| crystal | system | functional | effective coordination number around N | average length of bonds to N [Å] |
|---|---|---|---|---|
| layered hexagonal (held flat) GaN with Mg on 12.5% of the cation sites and Sn on 12.5% of the cation sites | stress-free, one quasi-random Ga36Mg6Sn6N48 cell | r2SCAN+rVV10 | 3.7 | 1.986 |
| Ca/Sn co-doped rocksalt GaN with 4.17% Ca and 4.17% Sn on the cation sites | fully relaxed, single Ga44Ca2Sn2N48 SQS | r2SCAN+rVV10 | 5.8 | 2.120 |
| Sr-Ge codoped zincblende AlN with 8.33% and 8.33% of the cations replaced, respectively | fully relaxed, single Al40Sr4Ge4N48 SQS | r2SCAN+rVV10 | 3.7 | 1.901 |
| GaN:Ca,Si (16.7 and 16.7 cat%, respectively), layered hexagonal structure with the layers fixed flat | in-plane cell vectors of the wurtzite phase's (0001) plane scaled by 0% biaxial strain, one special quasi-random Ga32Ca8Si8N48 cell | r2SCAN+rVV10 | 3.0 | 1.857 |
| AlN:Zn,Zr (16.7 and 16.7 cat%, respectively), layered hexagonal structure with the layers fixed flat | in-plane cell vectors of the wurtzite phase's (0001) plane scaled by -3% biaxial strain, one special quasi-random Al32Zn8Zr8N48 cell | r2SCAN+rVV10 | 3.2 | 1.837 |